Zn5S3TeSe (P1, no. 1)
functional: HSE06 hybrid DFT
theoretical VBM–CBM gap: 2.73 eV

NaFePb2O6 (R3, no. 146)
functional: r2SCAN meta-GGA
remark: doubtful: the gap is so narrow that the bands may be crossed or inverted
theoretical VBM–CBM gap: 0.11 eV

W2CuPd3 (Pmm2, no. 25), in the W2PtPd3 lattice
functional: DFT-LDA
theoretical VBM–CBM gap: 0.00 eV

MoFeCoSi (F-43m, no. 216)
functional: BEEF-vdW
theoretical VBM–CBM gap: 0.00 eV

InGa4Sb5 (R3m, no. 160), at 4.5 GPa
functional: DFT (PBEsol)
remark: doubtful: the gap is so narrow that the bands may be crossed or inverted
theoretical VBM–CBM gap: 0.10 eV

BaMgPF (P4/nmm, no. 129)
functional: DFT-LDA
theoretical VBM–CBM gap: 1.63 eV

Sc4SbS4 (I4/m, no. 87), in the Sc4AsS4 lattice
functional: HSE06 hybrid DFT
theoretical VBM–CBM gap: 0.00 eV

La2Pt2Hg (Immm, no. 71)
functional: DFT (PBEsol)
theoretical VBM–CBM gap: 0.00 eV

Sb3GaS4Te2 (Cm)
functional: rVV10
theoretical VBM–CBM gap: 0.57 eV

TiB3 (C2/m, no. 12)
functional: DFT-LDA
theoretical VBM–CBM gap: 0.00 eV

Y2TeSe (R3m, no. 160), +1.5% [11-20] uniaxial strain
functional: HSE06 hybrid DFT
theoretical VBM–CBM gap: 0.00 eV

HgZn4Se4Te (Imm2, no. 44)
functional: DFT (PBEsol)
theoretical VBM–CBM gap: 0.22 eV